[r2SCAN+rVV10 on r2SCAN geometries] rhodium (space group Fm-3m), brittle cleavage on a (111) plane containing an interstitial hydrogen layer, H coverage 4.0 atoms nm⁻² or 1 per 4 primitive 1×1 cells, no net cell charge, cleavage through a 2.19 Å interlayer gap: relaxed ΔW_sep per H atom (bulk-to-surface E_seg, negative if embrittling) = -0.87 eV, relative change in relaxed work of separation with respect to the pure crystal = -10.5 %
[r2SCAN] copper (space group Fm-3m), brittle cleavage on a (110) plane containing an interstitial hydrogen layer, H coverage 2.77 atoms nm⁻² or 1 per 4 primitive 1×1 cells, no net cell charge, cleavage through a 1.26 Å interlayer gap: relaxed ΔW_sep per H atom (bulk-to-surface E_seg, negative if embrittling) = -0.69 eV, relative change in relaxed work of separation with respect to the pure crystal = -8.3 %
[PBEsol on rescaled r2SCAN geometries] silicon (space group Fd-3m), brittle cleavage on a (111) plane containing an interstitial hydrogen layer, H coverage of the plane 7.8 atoms nm⁻² or 1 per primitive 1×1 cell, no net cell charge, cleavage through a 2.36 Å interlayer gap (remark: not checked against measurements; the guests' form in the crystal is probably only metastable): relaxed ΔW_sep per H atom (bulk-to-surface E_seg, negative if embrittling) = -2.27 eV, relative change in relaxed work of separation with respect to the pure crystal = -87.3 %, relaxed work of separation W_sep (both surfaces combined) = 0.413 J/m^2
[HSE06 on r2SCAN geometries] germanium (space group Fd-3m), brittle cleavage on a (111) plane containing an interstitial hydrogen layer, H coverage 3.58 atoms nm⁻² or 1 per 2 primitive 1×1 cells, no net cell charge, cleavage through a 2.46 Å interlayer gap (remark: not checked against measurements; less certain, as the guest may lift the face's reconstruction): relaxed ΔW_sep per H atom (bulk-to-surface E_seg, negative if embrittling) = -2.47 eV, relative change in relaxed work of separation with respect to the pure crystal = -59.4 %, relaxed work of separation W_sep (both surfaces combined) = 0.968 J/m^2
[r2SCAN] ruthenium (space group P63/mmc), brittle cleavage on a (0001) plane containing an interstitial hydrogen layer, H coverage of the plane 31.58 atoms nm⁻² or 2 per primitive 1×1 cell, no net cell charge, cleavage through a 2.13 Å interlayer gap: relaxed ΔW_sep per H atom (bulk-to-surface E_seg, negative if embrittling) = -0.97 eV, relative change in relaxed work of separation with respect to the pure crystal = -87.0 %
[HSE06 on r2SCAN geometries] carbon (space group Fd-3m), brittle cleavage on a (111) plane containing an interstitial hydrogen layer, H coverage of the plane 18.24 atoms nm⁻² or 1 per primitive 1×1 cell, no net cell charge, cleavage through a 1.54 Å interlayer gap (remark: not checked against measurements; the guests by themselves already part the crystal): relaxed ΔW_sep per H atom (bulk-to-surface E_seg, negative if embrittling) = -3.61 eV, relative change in relaxed work of separation with respect to the pure crystal = -99.2 %, relaxed work of separation W_sep (both surfaces combined) = 0.086 J/m^2
[r2SCAN+rVV10 on r2SCAN geometries] alumina (space group R-3c), brittle cleavage on a (01-12) plane containing an interstitial hydrogen layer, α-Al2O3-type structure, 8.2 H atoms/nm² = 2 per 2D primitive cell, no net charge, split between atomic layers 1.35 Å apart to give two O-terminated faces (remark: not checked against measurements; may depend on the slab's thickness): relaxed ΔW_sep per H atom (bulk-to-surface E_seg, negative if embrittling) = -1.71 eV, relative change in relaxed work of separation with respect to the pure crystal = -51.0 %, relaxed work of separation W_sep (both surfaces combined) = 2.15 J/m^2
[RPBE on rescaled r2SCAN geometries] Al (space group Fm-3m), cleavage through a sheet of interstitial H in the (111) plane, 3.63 H per nm² or 1 per 4 primitive cells of the plane, neutral cell, cut between atomic planes 2.30 Å apart: relaxed ΔW_sep per H atom (bulk-to-surface E_seg, negative if embrittling) = -0.55 eV, relative change in relaxed work of separation with respect to the pure crystal = -20.4 %
[PBEsol on rescaled r2SCAN geometries] molybdenum (space group Im-3m), brittle cleavage on a (100) plane containing an interstitial hydrogen layer, H coverage of the plane 20.14 atoms nm⁻² or 2 per primitive 1×1 cell, no net cell charge, cleavage through a 1.58 Å interlayer gap (remark: may be of another magnetic state; may depend on the slab's thickness): relaxed ΔW_sep per H atom (bulk-to-surface E_seg, negative if embrittling) = -0.87 eV, relative change in relaxed work of separation with respect to the pure crystal = -40.1 %
[r2SCAN+rVV10 on r2SCAN geometries] silicon carbide (space group P63mc), brittle cleavage on a (0001) plane containing an interstitial hydrogen layer, 4H polytype, H coverage 24.4 nm⁻² (2 per primitive surface cell), charge-neutral cell, cleaved between atomic planes spaced 1.89 Å apart, one face Si-terminated and the other C-terminated (remark: not checked against measurements; may depend on the slab's thickness; the guests by themselves already part the crystal): relaxed ΔW_sep per H atom (bulk-to-surface E_seg, negative if embrittling) = -1.84 eV, relative change in relaxed work of separation with respect to the pure crystal = -96.7 %, relaxed work of separation W_sep (both surfaces combined) = 0.246 J/m^2
[r2SCAN on rescaled PBEsol geometries] Co (space group P63/mmc), cleavage through a sheet of interstitial H in the (0001) plane, 38.25 H per nm² or 2 per primitive cell of the plane, neutral cell, cut between atomic planes 1.98 Å apart: relaxed ΔW_sep per H atom (bulk-to-surface E_seg, negative if embrittling) = -0.61 eV, relative change in relaxed work of separation with respect to the pure crystal = -84.4 %
[r2SCAN] iridium (space group Fm-3m), brittle cleavage on a (111) plane containing an interstitial hydrogen layer, H coverage 3.91 atoms nm⁻² or 1 per 4 primitive 1×1 cells, no net cell charge, cleavage through a 2.22 Å interlayer gap: relaxed ΔW_sep per H atom (bulk-to-surface E_seg, negative if embrittling) = -1.65 eV, relative change in relaxed work of separation with respect to the pure crystal = -20.5 %
[r2SCAN+rVV10 on r2SCAN geometries] silicon nitride (space group P63/m), brittle cleavage on a (10-10) plane containing an interstitial hydrogen layer, structure type: β-Si3N4, 4.53 H/nm² = 1 per in-plane primitive cell, net cell charge: 0, interlayer distance at cut: 1.24 Å, termination: Si on both sides (remark: not checked against measurements; may depend on the slab's thickness): relaxed ΔW_sep per H atom (bulk-to-surface E_seg, negative if embrittling) = -4.50 eV, relative change in relaxed work of separation with respect to the pure crystal = -61.9 %, relaxed work of separation W_sep (both surfaces combined) = 2.02 J/m^2
[r2SCAN] aluminum nitride (space group P63mc), brittle cleavage on a (10-10) plane containing an interstitial hydrogen layer, B4 structure, planar density of hydrogen atoms 3.24/nm², equivalent to 1 in 2 primitive cells of the plane, zero net cell charge, atomic layers 1.79 Å apart at the cleavage plane, each half ending in Al and N (remark: not checked against measurements; may depend on the slab's thickness): relaxed ΔW_sep per H atom (bulk-to-surface E_seg, negative if embrittling) = -3.18 eV, relative change in relaxed work of separation with respect to the pure crystal = -34.1 %, relaxed work of separation W_sep (both surfaces combined) = 3.19 J/m^2
[PBEsol on rescaled r2SCAN geometries] indium phosphide (space group F-43m), brittle cleavage on a (110) plane containing an interstitial hydrogen layer, 4.05 H nm⁻² = 1 H per 2D primitive cell, cell charge q = 0, layer spacing d = 2.09 Å at the cut, both sides (In + P)-terminated (remark: not checked against measurements; may be of another magnetic state): relaxed ΔW_sep per H atom (bulk-to-surface E_seg, negative if embrittling) = -1.00 eV, relative change in relaxed work of separation with respect to the pure crystal = -47.6 %, relaxed work of separation W_sep (both surfaces combined) = 0.725 J/m^2